Calculated properties

Q: What does r²SCAN-D4/SMD//B3LYP-D4 with no outer waters give for the aqueous conversion of [Bi(H2PO4)2(H2O)4]⁺ (distorted pentagonal pyramidal, singlet, ligand bound by 2 phosphoryl O, protonated at phosphoryl O ×4) to [Bi(H2PO4)2(H2O)5]⁺ (pentagonal bipyramidal, singlet, ligand bound by 2 phosphoryl O, protonated at phosphoryl O ×4) (balanced by liquid water; ligand, in any protonation state: phosphate) (remark: not checked against measurements)?
A: The standard-state Gibbs free energy change (25 °C) is 10.7 kJ/mol.

Q: What does RPBE//r²SCAN+rVV10 give for the reaction N-AlMeCl* + H → N-AlCl* + CH4 (ligand's removal by a hydrogen atom; following N-H* + AlMe2Cl → N-AlMeCl* + CH4; the grafted Al is bonded to one N and one NH2 of the surface) on AlN(10-10), with one NH2 on each top Al and one H on each top N (0.93 nm² cell) (remark: not checked against measurements)?
A: The E_ads before reaction (negative = bound) is 0.15 eV, the reaction energy with reactants and products at infinite separation is -1.73 eV, the reaction energy ΔEr before product desorption, referenced to the separated reactants is -1.62 eV and the ΔE_des (gaseous product) is -0.11 eV.

Q: What does harmonic transition-state theory on RPBE//rev-vdW-DF2 give for the SiH3OC(CH3)(CHC(CH3)(O))* → acac* + SiH3* step on NiSi(010) (Ni/Si termination, axes b < a < c) (acac: acetylacetonate) (remark: a lower, chelated state may have been missed)?
A: The decadic logarithm of the forward rate coefficient in s⁻¹ at 200 °C is 8.6, the decadic logarithm of the forward rate coefficient in s⁻¹ at 300 °C is 9.6 and the decadic logarithm of the forward rate coefficient in s⁻¹ at 400 °C is 10.3.

Q: What does rev-vdW-DF2//r²SCAN+rVV10 give for a neutral Sb atom on Ge's site in 2×1-reconstructed clean Ge(001) (1.28 nm² surface cell) (remark: r2SCAN+rVV10 missed its lab check; may include the trapping of the dopant's carrier)?
A: The E_seg(9→2), negative = favourable is -0.44 eV.

Task: estimate the r²SCAN on HSE06 geometries result for the F–Ti complex (F_O–Ti_Hf) in monoclinic HfO2 (charge 0, spin 1/2, on the O site with 3 Hf at a mean 2.08 Å, about C1 symmetry, nucleus: Ti with 6 O at 2.00 to 2.32 Å and 1 F at 2.21 Å, part of the defect and with the most spin).
Answer: Voronoi spin population of the atom 0.898 electrons

Task: estimate the PBEsol + Landauer transport result for the Sn-decorated Σ5(001) twist GB in fcc-Ir (substitutional at Ir site, 2.71 solute atoms/nm²) (remark: the same calculation in r2SCAN missed its lab check on pure metals' clean boundaries; may not be converged).
Answer: solute contribution to the specific grain boundary resistance 0.294 fΩ m², area-specific resistance 0.894 fΩ m², mean electron reflection probability 64.6 % and ballistic Landauer conductance per unit area 0.7222 ×10¹⁵ S/m²

Task: estimate the PBE0-D3(BJ)/SMD//B3LYP-D4 result for aqueous-phase Si–N bond cleavage by H2O in the silicon nitride model cluster SiF3-NHSiH3 (with 1 more explicit water, in pure H2O, adduct-forming associative path) (remark: this method missed its lab check; ωB97M-V's Si-N barriers are far below those from measured etch rates).
Answer: ΔG‡ at 25 °C (maximum rise in G from the reactants or any prior minimum) 55.7 kJ/mol and lg(k/s⁻¹) per bond from Eyring theory in pure H2O at 25 °C 3.0

Q: What does r²SCAN+rVV10//rev-vdW-DF2 give for Zr(CH2) on aluminum-terminated D0₂₃-structured ZrAl3(110) (remark: the same calculation in rev-vdW-DF2 missed its lab check)?
A: The formation energy relative to Zr(s), CH4(g) and H2(g) is 0.80 eV.

Q: What does r²SCAN+rVV10 give for the reaction Sn-O-H* + Zr(NMe2)4 → Sn-O-Zr(NMe2)3* + HNMe2 (next cycle's ligand exchange; following O-H* + SnCl4 → O-SnCl3* + HCl and then O-SnCl3* + H2O → O-SnCl2(OH)* + HCl and then O-SnCl2(OH)* + H2O → O-SnCl(OH)2* + HCl and then O-SnCl(OH)2* + H2O → O-Sn(OH)3* + HCl; the grafted Sn is bonded to one O and one OH of the surface) on α-cristobalite SiO2(101) surface with 4.9 single silanol groups/nm² (1.63 nm² supercell) (remark: not checked against measurements; the starting surface has a lower form)?
A: The E_ads before reaction (negative = bound) is -2.68 eV, the reaction energy with reactants and products at infinite separation is -1.98 eV, the reaction energy ΔEr before product desorption, referenced to the separated reactants is -3.21 eV and the ΔE_des (gaseous product) is 1.24 eV.

Task: estimate the B3LYP-D4/C-PCM with no outer waters result for the Zn(C10H12N2O8)(OH)³⁻ ion in water solution (distorted octahedral, singlet, ligand bound by 2 amine N and 3 carboxyl O; ligand, in any protonation state: ethylenediaminetetraacetate).
Answer: shortest Zn–O(carboxyl) bond length 2.131 Å, longest bond distance between Zn and a carboxyl O of the ligand 2.185 Å, shortest Zn–N(amine) bond length 2.251 Å, longest Zn–amine N bond length 2.313 Å and Zn–O(hydroxide) bond distance 1.980 Å

Q: What does PBEsol on HSE06 geometries give for N on O's site next to Ti on Hf's site in HfSiO4 [I41/amd] (charge 0, spin 1/2, about Cs symmetry, nucleus: Ti with 7 O at 2.01 to 2.27 Å and 1 N at 2.06 Å, part of the defect, 2.06 Å from the atom with the most spin)?
A: The Voronoi spin population of the atom is -0.016 electrons.

Q: What does harmonic transition-state theory on rev-vdW-DF2 give for the reaction AlH3(N(CH3)3)* → AlH2(N(CH3)3)* + H* on Al/Ni-terminated NiAl(110) precovered with 2.4 dmap per nm² (1.64 nm² cell, dmap: 1-dimethylamino-2-propoxide) (remark: this method missed its lab check on clean surfaces' barriers; the layer has a lower arrangement that the search missed; any barrier to entering the layer is left out; may be too fast, as any rise to the separated fragments isn't counted)?
A: The log10 of the reactive sticking coefficient at 300 °C, neglecting site blocking by the layer is 0.0.

Task: estimate the ωB97M-V/SMD//B3LYP-D4 result for the aqueous oxidation of the Si-P bond of SiH2(OH)-PH2 (a cluster model of phosphorus-doped silicon) by H2O2 with HF (3 additional explicit water molecules, 1 M preassociated etchant, stepwise oxidation) (remark: this method missed its lab check).
Answer: ΔE_elec of the reactant complex vs. separated reactants -26.9 kJ/mol, Eel(TS1) − Eel(separated reactants) for Si–O bond formation with 2 H transfers 14.9 kJ/mol, relative electronic energy of the adduct intermediate (separated reactants set to zero) 0.7 kJ/mol, electronic energy of the second transition state relative to the separated reactants (P-O forms, Si-P breaks, O-O breaks and 3 H transfers) 52.5 kJ/mol and electronic energy of the product complex relative to the isolated reactants -470.1 kJ/mol

Q: What does HISS + one-dimensional multiphonon theory with HSE06 coupling give for a vacancy of Ga in zinc-blende GaP [F-43m] (net spin 3 μB at charge 0 and 2 μB at charge -1) (remark: the spin is unsure; the carrier changes its orbital on the way; from an extrapolated curve; other routes probably dominate; such values missed their lab check badly, and real capture can be far faster)?
A: The direct nonradiative multiphonon hole capture cross section at T = 300 K, initial charge state -1 is 5.7e-17 cm².

Q: What does HSE06 on r²SCAN geometries give for an O atom (bonded to 3 In and 1 Zn at 2.09 to 2.24 Å) in amorphous In-Zn oxide (In:Zn = 2:1) (defect-free, quenched sample 7) (remark: such values missed their lab check; a learned potential made the glass)?
A: The NQCC C_Q for ¹⁷O is 3.99 MHz.

Q: What does DD-PBE0 on HSE06 geometries give for a vacancy of Ge next to interstitial F in diamond-cubic Ge [Fd-3m] (at the measured lattice, charge -1, spin 1, about Cs symmetry, nucleus: Ge with 3 Ge at 2.47 to 2.53 Å, 3.36 Å from the atom with the most spin) (remark: the ground state is unsure; probably depends on the cell's size)?
A: The Voronoi spin population of the atom is 0.155 electrons.

Task: estimate the DFT (r2SCAN) result for Zr at a substitutional site in cubic diamond (C) (total magnetic moment 0 μB for q = 0 and 1 μB for q = -1) (remark: such values missed their lab check).
Answer: reorganization energy in charge state 0, from the optimized geometry of charge state -1 0.09 eV, Huang–Rhys factor S for relaxation in charge state 0 from the geometry of charge state -1 3.6, effective vibrational quantum ħΩ at charge 0 along the generalized coordinate Q between charge states 0 and -1 26 meV and effective vibrational quantum ħΩ at charge -1 along the generalized coordinate Q between charge states 0 and -1 23 meV

Q: What does rev-vdW-DF2 give for a single Pb atom adsorbed on the pristine β-Mo2N(001) surface (remark: the same calculation in r2SCAN+rVV10 missed its lab check on barriers)?
A: The activation energy for adatom hopping along the easiest direction is 0.806 eV.

Q: What does RPBE on r²SCAN geometries give for Ni migration by the vacancy mechanism in ZrC [Fm-3m] (on C's site, paired with a vacancy of C, rich limits set by the pure elements or spontaneous vacancies, ignoring other compounds) (remark: the same calculation in r2SCAN missed its lab check; diffusion in real samples may be far faster)?
A: The Q with thermal equilibrium vacancies (Zr-rich limit) is 2.29 eV and the Q with thermal equilibrium vacancies (C-rich limit) is 3.17 eV.

Q: What does DD-RSH-CAM give for interstitial Fe in Al7BN8 [Cm] (an ordered alloy)?
A: The minimum Fe–N interatomic distance in charge state +3 is 1.86 Å, the minimum Fe–N interatomic distance in charge state +2 is 1.89 Å, the minimum Fe–N interatomic distance in charge state +1 is 1.89 Å, the minimum Fe–B interatomic distance in charge state -1 is 1.82 Å, the minimum Fe–B interatomic distance in charge state -2 is 1.91 Å and the minimum Fe–B interatomic distance in charge state -3 is 1.96 Å.

Q: What does rev-vdW-DF2 give for the band of the symmetric Mo-O stretch of O bonded to Ga and Mo (mixed with the Ga-O stretch of O bonded to Ga and Mo; one mode per cell) at the reacting site after the step O-H* + O-MoO2Cl* → (O)2MoO2* + HCl (earlier: MoO2Cl2 binds at O-H and loses Cl as HCl) on OH-terminated amorphous InGaZnO4 (6.9 OH nm⁻²) (cell area 1.2 nm²) (remark: one small patch, and a learned potential made the glass; the product may have lower forms)?
A: The average length of the bonds undergoing the stretching vibration is 1.856 Å.

Task: estimate the LAK on r²SCAN geometries result for an In atom (bonded to 4 O; 2.97 Å from the defect) at an O vacancy (charge +2; the missing O was bonded to 3 In; nearest metals In at 1.9 Å, In at 2.1 Å, In at 3.0 Å, In at 3.6 Å and In at 3.7 Å) in amorphous In-Zn-O with In:Zn = 5:1 (remark: such values missed their lab check, which had only other elements; a learned potential made the glass; includes a lasting rearrangement of the glass).
Answer: QCC C_Q for In-115 -184 MHz

Task: estimate the hybrid DFT (HSE06) result for the Al–C complex (Al_Si–C_Si) in 4H-SiC (4H polytype, charge 0, spin 1/2, on the quasi-cubic site of Si and the quasi-cubic site of Si, about C1 symmetry, nucleus: C with 3 Si at 1.85 to 1.87 Å and 1 Al at 1.96 Å, 3.26 Å from the atom with the most spin).
Answer: ¹³C isotropic hyperfine parameter a_iso 9.55 MHz, ¹³C anisotropic hyperfine parameter b (A∥ = a + 2b) 10.0 MHz, Voronoi spin population of the atom 0.091 electrons, s-orbital spin population in the atom's PAW sphere 0.003 electrons and l = 1 component of the spin population in the atom's PAW sphere 0.055 electrons

Q: What does RPBE give for the complex formed by a vanadium-for-Ta substitution and a missing Ta atom in WC-type TaN (in the lowest-lying minimum on its diffusion path) (remark: not checked against measurements)?
A: The Ω_rel is -7.0 Å^3, the site-projected magnetic moment at the solute, μ_solute is 0.7 μ_B and the defect-induced magnetic moment change ΔM is 1.3 μ_B.

Task: estimate the ωB97M-V//ωB97X-D3(BJ) result for GaCl2(NiPr2) → GaCl(NiPr2) + Cl (gas phase) (remark: not checked against measurements).
Answer: dissociation energy at 0 K 4.37 eV

Task: estimate the binary-encounter-Bethe (BEB) theory on G0W0 levels//ωB97X-D3(BJ) result for gaseous Al(OH2) (name: aquaaluminium) (remark: not checked against measurements; a structure keeps a stray imaginary mode).
Answer: electron kinetic energy at the ionisation cross-section peak (E_peak) 42 eV

Task: estimate the RPBE//rev-vdW-DF2 result for SiBr2N(CH3)2(ads) → N(CH3)2(ads) + SiBr2(ads) on Mo5Si3(110) with Si termination.
Answer: Ea from the adsorbed reactant 0.33 eV

Q: What does rev-vdW-DF2 give for an ordered monolayer of the thiol C6H5F9S (R-SH → RS* + H*, R = 1H,1H,2H,2H-perfluorohexyl, H* on a surface anion) on unmodified GaN (10-10) surface (areal density 2.03 nm⁻², 1-molecule supercell) (remark: this kind of calculation missed its lab check)?
A: The monolayer thickness (top atom of the uncoated surface to top atom of the molecules, excluding H) is 5.7 Å.

Q: What does DFT (r2SCAN) give for an O atom (bonded to 3 In and 1 Ga; 3.43 Å from the defect) at interstitial H (charge -1; as a hydroxyl; nearest metals In at 2.5 Å, In at 2.5 Å, In at 2.8 Å, In at 3.0 Å and In at 3.3 Å) in amorphous In-Ga-O with In:Ga = 3:1 (remark: not checked against measurements; a learned potential made the glass; it may ionize in a larger cell; metals trap two of the electrons, and in HSE06 such forms are almost never as stable as charge +1; includes a lasting rearrangement of the glass; without the cell's charged background, about 0.2 eV higher per unit of positive charge; with the core hole its sign may differ)?
A: The O 1s binding energy shift in the initial-state approximation, relative to the O mean in the pristine film is 0.14 eV and the initial-state oxygen 1s core-electron binding energy minus that of the same atom without the defect is -0.29 eV.

Task: estimate the ωB97X-D3(BJ) result for the transition state of the gas-phase addition MoO2(acac)2 + HI → MoO(acac)2(OH)I (singlet path; acac: acetylacetonate).
Answer: d(H–I) of the breaking bond 2.29 Å, Mayer bond order of the breaking H–I bond 0.20, incipient Mo–I bond distance 3.44 Å, Mayer bond order (MBO) of the Mo–I bond being formed 0.46, incipient H–O bond distance 1.01 Å and Mayer bond order (MBO) of the H–O bond being formed 0.78

Q: What does transition-state theory on RPBE//r²SCAN+rVV10 give for the etch step CH3Cl(g) → CH3 (on 3 Ni) + Cl (on 3 Ni) (CH3Cl breaking its C-Cl bond) on bare Ni(111) surface (0.83 nm² surface cell) (remark: not checked against measurements)?
A: The log10 of the reaction rate per free site (s⁻¹) from the gas at 1 Torr and 25 °C is -10.4, the log10 of the reaction rate per free site (s⁻¹) from the gas at 1 Torr and 250 °C is -4.6 and the log10 of the reaction rate per free site (s⁻¹) from the gas at 1 Torr and 600 °C is -1.2.

Q: What does r²SCAN on r²SCAN+rVV10 geometries give for the reaction Si-H + NH3 → Si-NH2 + H2 of one molecule with one Si-H bond in a-Si:H (10% H, H12Si108 cell) (mean from a sample of 3 typical bonds) (remark: barely checked against measurements; a learned potential made the glass; probably about 0.2 eV too low, to judge by coupled cluster on molecules; counts from a state in which the molecule or bond has already parted; at some sites the molecule is no longer intact at the start; at some sites it includes the molecule's move from another atom, where it may react more easily)?
A: The activation energy relative to the molecule's lowest-energy state next to the bond is 0.81 eV.